{"compound": "ZrB2 (zirconium diboride)", "space_group": "P6/mmm", "system": "Os(Zr) center, rich limits from the elemental reference phases or the onset of spontaneous vacancy formation, neglecting secondary compound phases", "method": "RPBE on r2SCAN geometries", "remark": "not checked against measurements; may not be converged with the cell's size", "heat of solution of bulk osmium at the Zr-rich limit [eV]": 4.96, "heat of solution of bulk osmium at the B-rich limit [eV]": 1.97}
{"compound": "Ta4N5", "space_group": "I4/m", "system": "Ca(Ta) center, rich limits from the elemental reference phases or the onset of spontaneous vacancy formation, neglecting secondary compound phases", "method": "RPBE on r2SCAN geometries", "remark": "not checked against measurements", "heat of solution of bulk calcium at the Ta-rich limit [eV]": 0.71, "heat of solution of bulk calcium at the N-rich limit [eV]": -1.06}
{"compound": "Ti2CN", "space_group": "I41/amd", "system": "interstitial B, most stable site, B next to 1 N and 2 C and 1 Ti, B taken from B2H6 with release of H2", "method": "RPBE on rescaled r2SCAN geometries", "remark": "not checked against measurements", "energy of solution ΔE_sol (ZPE not included) [eV]": 3.39, "solution energy E_sol with r²SCAN ZPE [eV]": 3.11}
{"compound": "HfC (hafnium carbide)", "space_group": "Fm-3m", "system": "Zr(Hf) center", "method": "r2SCAN", "remark": "not checked against measurements", "solution energy of Zr relative to bulk Zr and bulk Hf [eV]": 0.18}
{"compound": "RhAl", "space_group": "Pm-3m", "system": "I trapped at a vacancy of Rh, I next to 8 Al and 6 Rh, including the vacancy's formation, I taken from HI with release of H2, removed Rh referred to the pure element", "method": "RPBE on rescaled r2SCAN geometries", "remark": "not checked against measurements", "energy of solution ΔE_sol (ZPE not included) [eV]": 7.50, "solution energy E_sol with r²SCAN ZPE [eV]": 7.52}
{"compound": "a-TiSi2O6", "system": "one N2 molecule, energetically preferred site in one glass model, centered 3.13 Å from the nearest atom of the unperturbed network, closest approach N–O at 3.10 Å", "method": "r2SCAN on r2SCAN+rVV10 geometries", "remark": "not checked against measurements; a learned potential made the glass", "energy of solution from the gas phase (negative if energetically favourable) [eV]": -0.07}
{"compound": "TiSi2 (titanium disilicide)", "space_group": "Cmcm", "system": "La(Si) center, most favorable crystallographically distinct site", "method": "RPBE on r2SCAN geometries", "remark": "not checked against measurements", "solution energy of La relative to bulk La and bulk Si [eV]": 3.61}
{"compound": "an extra Ni atom in amorphous Al3O3N", "system": "charge -1, Fermi level at mid-gap, mean over cells' lowest sites", "method": "r2SCAN", "remark": "not checked against measurements; a learned potential made the glass", "solution energy relative to bulk Ni [eV]": 3.81, "dissolution energy with respect to a free Ni atom [eV]": -0.79}
{"compound": "an extra Y atom in amorphous LaAlO3", "system": "charge +2, Fermi level at mid-gap, mean over cells' lowest sites", "method": "DD-PBE0 on r2SCAN geometries", "remark": "not checked against measurements; a learned potential made the glass; charge or spin leaves the guest in some cells", "dissolution energy with respect to a free Y atom [eV]": -7.37}
{"compound": "TaSi2 (tantalum disilicide)", "space_group": "P6222", "system": "bound B–vacancy pair, with the vacancy on the Ta site,, B coordinated by 4 Si, vacancy formation energy included, B from B2H6 releasing H2, removed Ta referenced to elemental Ta", "method": "PBEsol on rescaled r2SCAN geometries", "remark": "not checked against measurements", "energy of solution ΔE_sol (ZPE not included) [eV]": 4.37, "solution energy E_sol with r²SCAN ZPE [eV]": 4.05}
{"compound": "an extra Mn atom in hydrogenated amorphous silicon carbonitride (SiCN:H) with 39% H", "system": "charge 0, mean over cells' lowest sites", "method": "DD-PBE0 on r2SCAN geometries", "remark": "not checked against measurements; the glass is a bond-switching model; the glass settled further in some cells", "dissolution energy with respect to a free Mn atom [eV]": -1.63}
{"compound": "single interstitial Ni atom in a-LaAlO3", "system": "charge state 0, averaged over the lowest-energy site in each cell", "method": "r2SCAN", "remark": "not checked against measurements; a learned potential made the glass", "solution energy relative to bulk Ni [eV]": 1.67, "dissolution energy with respect to a free Ni atom [eV]": -2.92}
{"compound": "Ta2N (ditantalum nitride)", "space_group": "P-31m", "system": "Fe(N) center, most favorable crystallographically distinct site", "method": "RPBE on r2SCAN geometries", "remark": "not checked against measurements", "Fe impurity formation energy, referenced to bulk Fe and N2 [eV]": 5.45}
{"compound": "TaB2", "space_group": "P6/mmm", "system": "Ru on B's site", "method": "r2SCAN", "remark": "not checked against measurements; the ideal crystal is unstable in this method", "solution energy of Ru relative to bulk Ru and bulk B [eV]": 2.09}
{"compound": "Ta4N3", "space_group": "I4/mmm", "system": "Al(i) center, ordered-vacancy NaCl-type structure", "method": "r2SCAN", "remark": "not checked against measurements; the ideal crystal is unstable in this method", "solution energy of Al relative to bulk Al [eV]": 6.03}
{"compound": "a-Ta3N5", "system": "one He atom, energetically preferred site in one glass model, centered 2.6 Å from the nearest atom of the unperturbed network, closest approach He–N at 2.61 Å", "method": "rev-vdW-DF2 on r2SCAN+rVV10 geometries", "remark": "not checked against measurements; a learned potential made the glass", "energy of solution from the gas phase (negative if energetically favourable) [eV]": 0.15}
{"compound": "V2AlC", "space_group": "P63/mmc", "system": "O trapped at a vacancy of Al, O next to 2 Al and 2 V, including the vacancy's formation, O taken from O2 gas, removed Al referred to the pure element", "method": "r2SCAN", "remark": "not checked against measurements", "energy of solution ΔE_sol (ZPE not included) [eV]": -0.70, "ZPE-corrected solution energy [eV]": -0.67}
{"compound": "interstitial Mn atom in organosilicate glass (SiCOH) with CH3:Si = 1:1", "system": "net charge +2, Fermi energy at midgap, cell average over ground-state sites", "method": "r2SCAN", "remark": "not checked against measurements; the glass is a bond-switching model", "solution energy relative to bulk Mn [eV]": 2.97, "dissolution energy with respect to a free Mn atom [eV]": -0.25}
{"compound": "TaC", "space_group": "Fm-3m", "system": "Rh on C's site", "method": "optB86b-vdW on r2SCAN geometries", "remark": "not checked against measurements", "Rh impurity formation energy, referenced to bulk Rh and diamond [eV]": 4.03}
{"compound": "RuAl", "space_group": "Pm-3m", "system": "Nb on Al's site, rich limits set by the pure elements or spontaneous vacancies, ignoring other compounds", "method": "r2SCAN", "remark": "not checked against measurements", "heat of solution of bulk niobium at the Ru-rich limit [eV]": -1.65, "heat of solution of bulk niobium at the Al-rich limit [eV]": -0.23}
{"compound": "MoSi2 (molybdenum disilicide)", "space_group": "I4/mmm", "system": "Cl(i) center, lowest-energy site, Cl coordinated by 2 Mo and 6 Si, relative to gas-phase Cl2", "method": "r2SCAN", "remark": "not checked against measurements", "energy of solution ΔE_sol (ZPE not included) [eV]": 8.25, "ZPE-corrected solution energy [eV]": 8.30}
{"compound": "single interstitial Rh atom in a-SrTiO3", "system": "charge state 0, averaged over the lowest-energy site in each cell", "method": "r2SCAN", "remark": "not checked against measurements; a learned potential made the glass", "solution energy relative to bulk Rh [eV]": 2.51, "dissolution energy with respect to a free Rh atom [eV]": -2.90}
{"compound": "Ti2N (dititanium nitride)", "space_group": "P42/mnm", "system": "S(i) center, most stable, S-for-N kick-out, S surrounded by 6 Ti, host N relaxed off lattice sites, reservoir S2(g)", "method": "RPBE on rescaled r2SCAN geometries", "remark": "not checked against measurements; the lowest interstitial has a host atom off its site, which may take a high barrier to reach; in the undisturbed crystal it would dissolve less, bind to vacancies more strongly and perhaps move faster", "energy of solution ΔE_sol (ZPE not included) [eV]": -0.29, "solution energy E_sol with r²SCAN ZPE [eV]": -0.23}
{"compound": "additional calcium atom in an amorphous Si-rich SiN:H matrix with 13 atomic percent hydrogen", "system": "charge state 0, averaged over the lowest-energy site in each cell", "method": "PBEsol on r2SCAN geometries", "remark": "not checked against measurements; the glass is a bond-switching model", "solution energy relative to bulk Ca [eV]": -1.10, "dissolution energy with respect to a free Ca atom [eV]": -3.21}
{"compound": "Zr (zirconium)", "space_group": "P63/mmc", "system": "In(Zr) center", "method": "optB86b-vdW on r2SCAN geometries", "remark": "not checked against measurements", "solution energy of In relative to bulk In [eV]": -0.72}
{"compound": "Pd2Si (palladium silicide)", "space_group": "P-62m", "system": "La(Pd) center, lowest of the nonequivalent sites, elemental-reference or zero-vacancy-energy bounds for the rich limits, equilibrium with other compounds disregarded", "method": "RPBE on r2SCAN geometries", "remark": "not checked against measurements", "heat of solution of bulk lanthanum at the Pd-rich limit [eV]": 0.09, "heat of solution of bulk lanthanum at the Si-rich limit [eV]": -0.90}
{"compound": "a-GeS2", "system": "one triplet O2 molecule, energetically preferred site in one glass model, centered 3.28 Å from the nearest atom of the unperturbed network, closest approach O–S at 3.15 Å", "method": "PBE0-D3(BJ) on r2SCAN+rVV10 geometries", "remark": "not checked against measurements; a learned potential made the glass; the search can miss sites where the gas takes an electron or reacts", "energy of solution from the gas phase (negative if energetically favourable) [eV]": -0.17}
{"compound": "Sb_i in a-SiBCN:H (8% H)", "system": "net charge +2, Fermi energy at midgap, cell average over ground-state sites", "method": "DD-PBE0 on r2SCAN geometries", "remark": "not checked against measurements; the glass is a bond-switching model; the guest binds to a flaw of the glass in some cells; charge or spin leaves the guest in some cells; the glass settled further in some cells", "dissolution energy with respect to a free Sb atom [eV]": -0.09}
{"compound": "W (tungsten)", "space_group": "Pm-3n", "system": "Y(W) center, most favorable crystallographically distinct site", "method": "PBEsol on r2SCAN geometries", "remark": "not checked against measurements", "solution energy of Y relative to bulk Y [eV]": 2.32}
{"compound": "an extra Ru atom in amorphous WO3", "system": "charge +4, Fermi level at mid-gap, mean over cells' lowest sites", "method": "PBEsol on r2SCAN geometries", "remark": "not checked against measurements; a learned potential made the glass; the glass settled further in some cells", "solution energy relative to bulk Ru [eV]": -0.73, "dissolution energy with respect to a free Ru atom [eV]": -8.50}
{"compound": "a-ZrSiO4", "system": "one Ne atom, energetically preferred site in one glass model, centered 2.81 Å from the nearest atom of the unperturbed network, closest approach Ne–O at 2.83 Å", "method": "rev-vdW-DF2 on r2SCAN+rVV10 geometries", "remark": "not checked against measurements; a learned potential made the glass", "energy of solution from the gas phase (negative if energetically favourable) [eV]": -0.08}
{"compound": "NiSi2 (nickel disilicide)", "space_group": "Fm-3m", "system": "Ti(i) center", "method": "PBEsol on r2SCAN geometries", "remark": "not checked against measurements", "solution energy of Ti relative to bulk Ti [eV]": -0.72}